Simulation summary

We ran DFT-LDA on KLiTe2Zn (I-4m2, #119) and found that its electron band mass is 0.15 m₀.
We ran rMS-RPBEl on Al3As2Ga3P4 (P3m1, #156) and found that its electron band mass is 0.37 m₀.
We ran DFT-LDA on As4GeMg2Si (I-4, #82) (remark: doubtful) and found that its electron band mass is 0.10 m₀.
We ran HISS on AsBaISr (R3m, #160) and found that its electron band mass is 0.43 m₀.
When Sr2Sc2O5 (P4/mmm) is calculated with DFT (PBEsol), the electron band mass is 0.74 m₀.
When BrHTl (Immm, #71) is calculated with GAM, the electron band mass is 0.48 m₀.
We ran DFT (PBEsol) on Al2KNbO6 (C2/m, #12) (remark: doubtful) and found that its electron band mass is 1.90 m₀.
When Ga5InP6 (R3, #146) is calculated with LDA+SOC, the electron band mass is 0.14 m₀.
We ran DFT-LDA on CMgN2 (R-3m, #166) (8 GPa) and found that its electron band mass is 0.90 m₀.
When GaTe2Y (Amm2, #38) is calculated with r2SCAN meta-GGA, the electron band mass is 0.11 m₀.
When ZnAt2 (I-42d) is calculated with mTASK, the electron band mass is 0.41 m₀.
When Be3Se4Sn3Te2 (P3m1, #156) is calculated with HSE06 hybrid DFT, the electron band mass is 0.53 m₀.
When AgBiO8W2 (P-1, #2) is calculated with DFT (PBEsol), the electron band mass is 1.00 m₀.
When Zn2Al3InO8 (R-3m) is calculated with r2SCAN meta-GGA, the electron band mass is 0.33 m₀.
We ran WC on Ag2Cl4Pb (C2/m, #12) and found that its electron band mass is 0.75 m₀.
When CaCd2ZnTe4 (R3m) is calculated with DFT (PBEsol), the electron band mass is 0.09 m₀.
We ran rVV10 on AgCaITe (R-3m, #166) and found that its electron band mass is 0.24 m₀.
When B2BaSe5Sr (P1, #1) is calculated with r2SCAN meta-GGA (remark: doubtful), the electron band mass is 1.54 m₀.
We ran r2SCAN meta-GGA on BeCdSSe (Pmc21, #26) and found that its electron band mass is 0.22 m₀.
When I4KLi2Rb (Amm2, #38) is calculated with DFT-LDA, the electron band mass is 0.29 m₀.
When Cd2MgS3 (P3m1, #156) ((0001) biaxial strain, ε = +3.6%) is calculated with GLLB-SC, the electron band mass is 0.21 m₀.
We ran r2SCAN meta-GGA on GaB2P3 (Imm2) and found that its electron band mass is 0.32 m₀.
When STe4Zn5 (Imm2, #44) is calculated with DFT (PBEsol), the electron band mass is 0.10 m₀.
When CaLi2SiSTe3 (Cm) is calculated with r2SCAN meta-GGA, the electron band mass is 0.40 m₀.